H3O⁺-mediated Al–As bond hydrolysis in AlCl2(H2O)–AsH2 (AlAs cluster model) in aqueous solution, 3 additional explicit water molecules, 1 M etchant, hydrolysis by LC-ωPBE-D3(BJ)/SMD//B3LYP-D4 (remark: this method missed its lab check; includes the metal's uptake of water; the metal may hold too few waters) -> relative free energy of the product complex (PC) at 25 °C, with the sum of the isolated reactants set to zero -82.3 kJ/mol
cubic BAs [F-43m], O substituting for As at the B core of a 90° Shockley partial, Burgers vector 1/6⟨112⟩, line along ⟨110⟩, glide plane (111), core structure: glide set, with the double-period reconstruction, one defect per 13.5 Å of line by r2SCAN meta-GGA -> nearest-neighbor distance of O in bulk, q = 0 1.45 angstrom, Löwdin partial charge of O in the bulk for the 0 charge state -0.42 e, Hirshfeld moment on the O atom in the bulk crystal (q = 0) 0.05 μB, relaxation volume in the bulk, charge state 0 -2.3 Å³
4H-SiC [P63mc], C on Si's site next to Sc on Si's site, 4H polytype, charge 0, spin 1/2, on the hexagonal site of Si and the quasi-cubic site of Si, about Cs symmetry, nucleus: Si with 4 C at 1.87 to 1.89 Å, 1.87 Å from the atom with the most spin by HSE06 hybrid DFT (remark: the isotropic part lacks core polarization) -> eigenvalue of A(²⁹Si) closest to zero 29.0 MHz, intermediate-magnitude principal value of the ²⁹Si hyperfine tensor 29.3 MHz, largest-magnitude principal value of the ²⁹Si hyperfine tensor 31.1 MHz
Si, molybdenum at a substitutional site, q = -1, spin S = 1/2 by HSE06 (partly with r2SCAN force constants) + T-matrix (remark: not checked against measurements; leaves out scattering by the defect's spin or reorientation; from a small supercell, whose images affect the defect strongly; the force constants are rough) -> first (lowest) phonon-scattering resonance frequency, from phase shifts, whether sharp or broad 2.6 THz
reaction Al(C2H5)(EtCp)* → Al(C2H5)* + (EtCp)* on Al/Ru-terminated RuAl(110) by optB88-vdW//rev-vdW-DF2 (remark: this method puts whole depositions too far uphill; an adsorbate's ring lies on the surface, and has nearly left its metal) -> reaction energy at infinite separation of the adsorbed species -0.37 eV
antiparallel bilayer of MoGe2N4 in AbBcBbA CbBaBbC stacking, stacking notation starts at the bottom, capitals mark anions by optB86b-vdW (remark: not checked against measurements) -> energy relative to the AbBcBbA BaAcAaB stacking 39.75 meV per unit cell, interlayer distance between facing atomic planes 2.983 angstrom, interlayer shear mode (SM) frequency for rigid layers 10.0 cm-1, ω_LBM (rigid layers) 25.4 cm-1
alpha-Al2O3 [R-3c], rhodium at an interstitial site, charge +2, spin 1/2, about Ci symmetry, nucleus: Al with 6 O at 1.80 to 2.09 Å and 1 Rh at 2.27 Å, 2.27 Å from the atom with the most spin, mean of 2 alike by HSE06 hybrid DFT -> ²⁷Al nuclear quadrupole coupling constant (NQCC) -3.13 MHz, EFG asymmetry parameter η 0.06, spin-up minus spin-down electron count in the atom's Voronoi cell -0.005 electrons, PAW-sphere s spin population of the atom -0.001 electrons, Np↑ − Np↓ in the atom's PAW sphere -0.002 electrons, integrated d spin density inside the atomic PAW sphere -0.001 electrons
amorphous SiO2 with a surface Si-CH3 density of 4.1 nm⁻², Hf atom (in C12H28HfO4; bonded to 4 O, and to O of the surface) of reacted Hf(OiPr)4 (split into C9H21HfO3 (on O) and C3H7O (on Si)), coverage = 0.34/nm2 by r2SCAN+rVV10 (remark: one small patch, and a learned potential made the glass; other products may be lower) -> minimum bond distance r_min(Hf–O) 1.93 angstrom, longest Hf–O bond 2.54 angstrom, adsorbate–surface Hf–O bond length 2.00 angstrom, height h above the top non-H atom of the adsorbate-free slab 1.0 angstrom
wz-Al0.67Sc0.33N with a cation-site Y concentration of 16.7%, film orientation (0001), biaxial strain -3%, one Al24Sc16Y8N48 SQS, switching path: uniform, via layered hexagonal by DFT-LDA (remark: not checked against measurements) -> energy barrier for polarization reversal 255.9 meV per formula unit, reaction energy of polarization switching, E_final − E_initial, without dopant rearrangement -0.3 meV per formula unit
the gas-phase ligand exchange Ti(CH3)Cl3 + SiH2I2 → TiCl3I + SiH2ICH3 by ωB97M-V//ωB97X-D3(BJ) -> Eckart-barrier tunneling enhancement factor at the highest saddle point at 100 °C 1, Eckart-barrier tunneling enhancement factor at the highest saddle point at 200 °C 1, Eckart-barrier tunneling enhancement factor at the highest saddle point at 300 °C 1, Eckart-barrier tunneling enhancement factor at the highest saddle point at 400 °C 1
γ-InSe (R3m) with 6.25 at.% of the In sublattice occupied by Si (1.1×10^21 cm^-3), layered bulk, q = 0 dopants in a periodic supercell, site adjacent to 3 Se and 1 In on the +z side of its layer, cell fixed at the host r2SCAN+rVV10 lattice, dopant site 3m, spin-orbit coupling not included by HSE06 on r2SCAN+rVV10 geometries (remark: not checked against measurements) -> computed Eg (undoped host) 1.119 eV
bond scission step c-[CH(CH3)CH2CH2CH2CH2]* → c-[C(CH3)CH2CH2CH2CH2]* + H* on the Sc/Si termination of ScSi(010) (lattice constants c < a < b) by rev-vdW-DF2 (remark: not checked against measurements) -> reaction energy at infinite separation of the adsorbed species 0.05 eV
excess Sn atom in non-crystalline La2O3, in charge state +2, mean value across supercells by r2SCAN+rVV10 on r2SCAN geometries (remark: not checked against measurements; a learned potential made the glass; a saddle is unconfirmed; a lower path may be missing; the glass settles at the lowest site, which raises the barrier) -> migration barrier over 10 Å from the lowest-energy site 5.03 eV
HfSiO4 [I41/amd], Cu on Hf's site, charge 0, spin 3/2, about Cs symmetry, nucleus: O with 1 Si at 1.62 Å, 1 Cu at 2.18 Å and 1 Hf at 2.21 Å, 2.18 Å from the atom with the most spin, mean of 2 alike by r2SCAN on HSE06 geometries (remark: a lower, rearranged state exists; the ground state is unsure; in a test radical the isotropic part was over 25% off the all-electron value) -> Fermi contact hyperfine coupling a_iso of ¹⁷O -18.0 MHz, ¹⁷O anisotropic HFCC A_aniso (A∥ = A_iso + 2A_aniso) -4.07 MHz
Co diffusion in bulk Cu by r2SCAN meta-GGA (remark: this method missed its lab check) -> energy of substitutional Co relative to the lowest-energy Co configuration there 0.00 eV, energy of the Co_Cu–V_Cu pair relative to the most stable Co state there 1.15 eV
amorphous oxide of In and Ga in the atomic ratio 1:2, 13 O atoms (those within 4 Å of the defect) at an O vacancy (charge 0; the missing O was bonded to 1 In and 2 Ga; nearest metals In at 1.7 Å, Ga at 1.8 Å, Ga at 2.8 Å, Ga at 3.1 Å and In at 3.3 Å) by r2SCAN meta-GGA (remark: not checked against measurements; a learned potential made the glass; includes a lasting rearrangement of the glass) -> mean O 1s binding energy shift in the initial-state approximation, relative to the same atoms without the defect -0.11 eV